DFT results

- rhodium aluminide (No. 221), K diffusing by the vacancy mechanism, substitutional on the Rh site, paired with V_Rh: PBEsol on r²SCAN geometries (remark: not checked against measurements; may not be converged with the cell's size) solute–vacancy binding enthalpy at 0 K (positive when the pair is bound) 0.20 eV
- Sc-Al compound ScAl (No. 221), Sb diffusing by the vacancy mechanism, substitutional on the Al site, paired with V_Al: PBEsol on r²SCAN geometries (remark: not checked against measurements) solute–vacancy binding enthalpy at 0 K (positive when the pair is bound) 0.36 eV